First-principles data

Zn2AgNi2Ca (P-3m1)
functional: HSE03
remark: without LO-TO splitting
highest-frequency Γ mode without LO–TO splitting: 211 cm⁻¹

AlGa2CuLa (Imm2)
functional: SevenNet-l3i5 (machine-learned potential)
volume: 19.4 Å3/atom

CuLaSc2 (P4mm)
functional: DFT-LDA
remark: doubtful
volume: 22.2 Å3/atom

AlB2N3 (P-4m2), pressure: 4.5 GPa
functional: GGA-PBEsol
volume: 7.1 Å3/atom

YNa3O3 (Pm-3m)
functional: HSE06 hybrid DFT
calculated bandgap: 3.19 eV

Pt3Mo (I4/mmm)
functional: PBEsol+DMFT
calculated bandgap: 0.00 eV

CdRb3H5 (I4/mcm), under biaxial strain of +0.8% in the (001) plane
functional: r2SCAN+D4
calculated bandgap: 3.59 eV

Ag4C2S5O (P1)
functional: HSE06 hybrid DFT
remark: doubtful: it includes the strain energy of another functional's geometry
ΔH_f: -0.07 eV per atom

Cu2Pd2Pt2FeCr (C222)
functional: r2SCAN+rVV10
remark: not the ground state
magnetic moment: 0.91 μ_B/atom

InNaCs2Br4 (P2/m)
functional: TASK
electron band mass: 0.79 m_0

CuPd2 (P63/mmc)
functional: r2SCAN meta-GGA
ρ(300 K): 6.9 μΩ cm

ordered Sn0.5Ge0.25Si0.25 (R3m)
functional: GGA-PBEsol
remark: without LO-TO splitting
highest-frequency Γ mode without LO–TO splitting: 361 cm⁻¹